First-principles data

Zr4N3 [C2/m, #12] by r2SCAN → bulk modulus 210 GPa
Cu2HgSnSe3S [Cm] by HSE06 → calculated band-gap energy 0.41 eV
NaAcN2H2 [C2/m] by r2SCAN → heat of formation -0.75 eV per atom
Hf2ZrO [Cc, #9] by r2SCAN → theoretical density 11.06 g cm⁻³, formation energy with respect to competing phases 6 meV atom⁻¹, atomization energy per atom 6.79 eV per atom, electronic DOS g(EF) 0.27 per eV per atom
MgBe2Te2Se [P3m1] by HSE06 → calculated band-gap energy 2.93 eV
AlVO(PO4) [C2/c, #15], (20-1) surface plane by r2SCAN → E_vac − E_VBM 3.96 eV
Y3BiO7 [Cmcm, #63], neutral O vacancy defect by r2SCAN → change in net spin moment caused by a single vacancy 0.00 μ_B
NaLaCo2O5 [Pnma] by r2SCAN+U → total magnetic moment per atom 0.00 μB per atom
TlBi6NiGe4Te18 [P-3m1, #164], no spin by r2SCAN+rVV10 → heat of formation -0.14 eV per atom
(10-2) Pd3Au3Zn2Al4 surface [P1, #1] by r2SCAN → surface energy per unit area 1.19 J m-2
ScMoO4 [Pbcn, #60] by a search for hops corrected in HSE06 (with a learned potential, which alone relaxed some or all structures) → 3D migration barrier of interstitial H (HSE06) 1.02 eV
Ba4Cu3Si [Amm2, #38] by r2SCAN → calculated band-gap energy 0.00 eV